Calculated properties

Ge1 Nb2 Ru3 Si2 Ta1 [Amm2]; r²SCAN (remark: doubtful: the cell and its end members may not have kept one structure); mixing energy relative to Ta3Ru3GeSi2 and Nb3Ru3GeSi2 in the P-62m structure: -0.846 meV per atom
Ge1 Nb1 Ru3 Si2 Ta2 [Amm2]; HSE (remark: doubtful: it includes the strain energy of another functional's geometry); mixing energy relative to Ta3Ru3GeSi2 and Nb3Ru3GeSi2 in the P-62m structure: -1.038 meV per atom